crystal; space group; case; functional; remark; result
baddeleyite-type hafnium oxide; -; copper-sulfur pair (Cu_i–S_O), charge +2, spin 1/2, on the O site with 3 Hf at a mean 2.08 Å, about C1 symmetry, nucleus: Hf with 7 O at 2.06 to 2.21 Å and 1 Cu at 2.61 Å, 2.61 Å from the atom with the most spin; DFT-HSE06; -; "net spin on the atom (in its Voronoi cell) -0.005 electrons; net d spin on the atom (in its PAW sphere) -0.004 electrons"
4H-silicon carbide; -; beryllium-boron pair (Be_Si–B_C), 4H polytype, charge 0, spin 1/2, on the hexagonal site of Si and the quasi-cubic site of C, about Cs symmetry, nucleus: Si with 3 C at 1.87 to 1.90 Å and 1 B at 1.96 Å, 1.96 Å from the atom with the most spin, mean of 2 alike; PBEsol on HSE06 geometries; "this charge is never the stable one; probably depends on the cell's size"; net spin on the atom (in its Voronoi cell) 0.025 electrons
HZO (HfZrO4); #7; vacancy-tungsten pair (V_O–W_Hf), polar orthorhombic phase, Hf and Zr in alternate (001) planes, charge +3, spin 1/2, on the O site with 2 Hf and 2 Zr at a mean 2.19 Å, about C1 symmetry, nucleus: Hf with 7 O at 1.98 to 2.83 Å, 3.96 Å from the atom with the most spin; r2SCAN on HSE06 geometries; -; net spin on the atom (in its Voronoi cell) 0.004 electrons
monoclinic ZrO2; P21/c; Cl on O's site next to Ga on Zr's site, charge -1, spin 1/2, on the O site with 3 Zr at a mean 2.09 Å, about C1 symmetry, nucleus: Zr with 7 O at 2.03 to 2.32 Å, 3.97 Å from the atom with the most spin; PBEsol on HSE06 geometries; this charge is never the stable one; net spin on the atom (in its Voronoi cell) 0.033 electrons
silicon (Si); -; lithium-gold pair (Li_i–Au_Si), charge -1, spin 1/2, about C1 symmetry, nucleus: Si with 4 Si at 2.36 to 2.37 Å, 5.85 Å from the atom with the most spin; DD-PBE0 on HSE06 geometries; -; net spin on the atom (in its Voronoi cell) 0.036 electrons
HfSiO4; I41/amd; B on Si's site next to a vacancy of O, charge +2, spin 1/2, about Cs symmetry, nucleus: Hf with 8 O at 2.10 to 2.26 Å, 4.15 Å from the atom with the most spin, mean of 2 alike; DFT-HSE06; -; "net spin on the atom (in its Voronoi cell) -0.001 electrons; net d spin on the atom (in its PAW sphere) -0.001 electrons"
diamond (carbon); -; silicon-sulfur pair (Si_C–S_C), charge -1, spin 1/2, about Cs symmetry, nucleus: Si with 3 C at 1.72 to 1.73 Å and 1 S at 1.93 Å, part of the defect, 2.73 Å from the atom with the most spin; DFT-HSE06; -; "net spin on the atom (in its Voronoi cell) 0.012 electrons; net s spin on the atom (in its PAW sphere) 0.003 electrons; net p spin on the atom (in its PAW sphere) -0.001 electrons; net d spin on the atom (in its PAW sphere) 0.005 electrons"
gallium arsenide (GaAs); -; platinum on the gallium site, charge -2, spin 1/2, about Cs symmetry, nucleus: Ga with 4 As at 2.44 to 2.48 Å, 4.02 Å from the atom with the most spin, mean of 2 alike; r2SCAN on HSE06 geometries; -; net spin on the atom (in its Voronoi cell) 0.018 electrons